Simulation summary

1. intermetallic Fe2Pt2MnNi2 (C2/m, No. 12): PET-OMat-S (machine-learned potential) G_H 124.6 GPa, E_VRH 338.8 GPa, ν_H 0.360, longitudinal wave speed c_L in a polycrystal 6.517 km/s, aggregate shear-wave velocity V_S 3.051 km/s, θ_D from elastic constants 447.3 K